Q: What does RPBE//rev-vdW-DF2 give for COOH(ads) → COH(ads) + O(ads) on the Ru(10-11) surface?
A: The activation barrier from the adsorbed reactant is 0.72 eV.

Q: What does PBEsol on HSE06 geometries give for C on N's site next to a vacancy of N in wurtzite AlN (space group P63mc) (charge -1, spin 1/2, about Cs symmetry, nucleus: Al with 3 N at 1.89 to 1.91 Å, 3.07 Å from the atom with the most spin) (remark: the isotropic part lacks core polarization)?
A: The isotropic ²⁷Al hyperfine coupling a is 185 MHz and the axial ²⁷Al hyperfine coupling b (A∥ = a + 2b) is 12.9 MHz.